Calculated properties

| Crystal | Symmetry | System | Theory | SOC-corrected G₀W₀ bandgap (HSE06 starting point) [eV] | CBM spin splitting (G0W0+SOC, HSE06 starting point) [eV] | Energy of the lowest unoccupied d state above the CBM (G0W0 on HSE06, with SOC) [eV] |
|---|---|---|---|---|---|---|
| SnVO4 | I41md | start: HSE06 | spin-polarised G0W0 from HSE06 (with r2SCAN+U's spin-orbit coupling added) | 2.82 | 0.00 | 0.00 |